Calculated properties

* adsorbed MoOF on Mo(321): detailed balance with unit sticking on RPBE//rev-vdW-DF2 (remark: the same calculation in rev-vdW-DF2 missed its lab check on binding energies) log10 of the desorption rate constant in s⁻¹ (200 °C) -34.7, log10 of the desorption rate constant in s⁻¹ (300 °C) -25.4, log10 of the desorption rate constant in s⁻¹ (400 °C) -18.9
* surface-bound Mo(CO)6 on silicon-terminated tetragonal MoSi2(112): detailed balance with unit sticking on optB88-vdW//rev-vdW-DF2 (remark: the same calculation in rev-vdW-DF2 missed its lab check on binding energies; some starts fell apart, so it may be short-lived) log10 of the desorption rate constant in s⁻¹ (200 °C) 11.9, log10 of the desorption rate constant in s⁻¹ (300 °C) 13.0, log10 of the desorption rate constant in s⁻¹ (400 °C) 13.7
* adsorbed cyclo-CH2CH2CH2CH2CH2CH2 on the (10-11) surface of ruthenium: detailed balance with unit sticking on optB88-vdW//rev-vdW-DF2 (remark: the same calculation in rev-vdW-DF2 missed its lab check on binding energies) log10 of the desorption rate constant in s⁻¹ (200 °C) 6.6, log10 of the desorption rate constant in s⁻¹ (300 °C) 8.1, log10 of the desorption rate constant in s⁻¹ (400 °C) 9.1